With PBE, we obtain for La₂Mn₂N₃Cl₃ (P6̄m2) a DOS within ~0.2 eV of EF of 0.205 states/eV per atom, a near-EF spin polarization of 15.52 % and a maximum site-projected spin moment of 3.942 μ_B.
With PBE, we obtain for Ni₃Fe (R3̄m) ((0001) in-plane biaxial strain of +2%, no out-of-plane cell relaxation) a DOS within ~0.2 eV of EF of 1.224 states/eV per atom, a mean Fermi speed of 2.671 10⁵ m/s, a near-EF spin polarization of -70.48 % and a maximum site-projected spin moment of 2.555 μ_B. Measurements on unstrained Ni3Fe (phase not stated) find an ordered moment of 2.91 μB (for Fe).